DFT results

formula & symmetry & theory & result \\
\hline
KNiVO4 & Pna21 & r2SCAN meta-GGA & highest magnetic moment on any atom 1.57 μ_B; net magnetization 0.00 T; energy of the lowest non-ferromagnetic order relative to the ferromagnetic state -20 meV per magnetic atom \\
Na$_2$CrSe$_2$ & No. 71 & r²SCAN+rVV10 & highest magnetic moment on any atom 3.46 μ_B; net magnetization 0.00 T; energy of the lowest non-ferromagnetic order relative to the ferromagnetic state -14 meV per magnetic atom \\
KYbMg$_2$O$_4$ & No. 123 & r2SCAN meta-GGA & highest magnetic moment on any atom 0.86 μ_B; net magnetization 0.00 T; energy of the lowest non-ferromagnetic order relative to the ferromagnetic state -5 meV per magnetic atom \\
Ba$_2$Ca$_3$Fe$_2$H$_{13}$ & No. 160 & r2SCAN meta-GGA & highest magnetic moment on any atom 0.08 μ_B; net magnetization 0.04 T; magnitude of the spin polarisation P at the Fermi energy 11 %; energy of the lowest non-ferromagnetic order relative to the ferromagnetic state 239 meV per magnetic atom \\
VCoAsTe & No. 156 & r2SCAN meta-GGA & highest magnetic moment on any atom 2.00 μ_B; net magnetization 0.50 T; magnitude of the spin polarisation P at the Fermi energy 88 %; energy of the lowest non-ferromagnetic order relative to the ferromagnetic state 9 meV per magnetic atom \\
Mn2CoSb2 & Ibam & r2SCAN meta-GGA & highest magnetic moment on any atom 3.91 μ_B; net magnetization 1.07 T; magnitude of the spin polarisation P at the Fermi energy 16 %; energy of the lowest non-ferromagnetic order relative to the ferromagnetic state 28 meV per magnetic atom \\
Rb$_3$NiPd$_2$F$_9$ & No. 164 & PBE+U & highest magnetic moment on any atom 1.72 μ_B; net magnetization 0.00 T; energy of the lowest non-ferromagnetic order relative to the ferromagnetic state -119 meV per magnetic atom \\
Ti2Fe3Al & P63/mmc & r2SCAN meta-GGA & highest magnetic moment on any atom 2.18 μ_B; net magnetization 0.51 T; magnitude of the spin polarisation P at the Fermi energy 24 % \\